Calculated properties

ωB97M-V//ωB97X-D3(BJ) predicts that gaseous RuOI2⁻ (doublet, anion of: diiodooxoruthenium) has an electronic energy difference E(quartet) − E(doublet) of 0.31 eV. a collision-limit estimate on CCSD(T)//PBE0-D3(BJ) gives the gas-phase reaction Mg(dmamp)2 → Mg(dmamp) + dmamp (dmamp: 1-dimethylamino-2-methyl-2-propoxo) (remark: not checked against measurements; the program warned about an electronic state) an upper bound on log10(k∞/s⁻¹) at 200 °C of -34.4, an upper bound on log10(k∞/s⁻¹) at 300 °C of -24.5 and an upper bound on log10(k∞/s⁻¹) at 400 °C of -17.6.